formula; functional; remark; E_form using NH3 gas and H2 gas as references [eV]
NH2 on the (110) surface of molybdenum; rev-vdW-DF2; this method missed its lab check; -1.24